With DFT-r2SCAN, we obtain for a N interstitial defect in diamond-cubic Ge (#227) a shortest N–Ge bond length, q = -1 of 1.80 angstrom.